First-principles data

r²SCAN+rVV10 gives trigonal KBF₄ (space group P3̄m1) an E_form of -3.21 eV/atom. Measurements on KBF4 (Pnma) find a formation enthalpy of -1882 kJ/mol (298 K).

DFT (r2SCAN) predicts that monoclinic Fe₅Rb₂O₈ (space group C2) has an E_form of -1.57 eV/atom.

r²SCAN+rVV10 gives trigonal Bi₂Ag₃O₆Cl (space group P3̄1m) an E_form of -0.65 eV/atom.

DFT (r2SCAN) predicts that U2ScRh5B2 (space group P4/mbm) has an E_form of -0.66 eV/atom.

HSE06+D3 gives FrLu2BiSe6 (space group Cm) an E_form of -1.35 eV/atom.

DFT (r2SCAN) gives triclinic LiOH·4H₂O (space group P1) an E_form of -1.13 eV/atom.

r²SCAN+rVV10 predicts that orthorhombic Pd₃Rb₂S₄ (space group Fmmm) has an E_form of -0.85 eV/atom.

DFT (r2SCAN) gives Cu2PdF6 (space group P21/c) an E_form of -1.67 eV/atom.

DFT (r2SCAN) predicts that tetragonal NbAlO₄ (space group P4̄2₁m) has an E_form of -3.04 eV/atom.

DFT-PBE gives VOF (space group P21/c) an E_form of -2.54 eV/atom.

r²SCAN+rVV10 predicts that monoclinic CaP₂O₄F₄ (space group C2/c) has an E_form of -2.94 eV/atom.

rev-vdW-DF2 predicts that PbGa2Br8 (space group C2/m) has an E_form of -0.82 eV/atom.

r²SCAN+rVV10 predicts that orthorhombic HfNa₂Cs₂Te₄ (space group C222) has an E_form of -1.16 eV/atom.

r²SCAN+U predicts that orthorhombic FeLiCs₂F₆ (space group Pnnm) has an E_form of -2.96 eV/atom.

DFT (r2SCAN) predicts that LiSrAs (space group P-6m2) has an E_form of -1.12 eV/atom.

DFT (r2SCAN) predicts that orthorhombic Zr₂Ca₂BaO₇ (space group Cmc2₁) has an E_form of -3.49 eV/atom.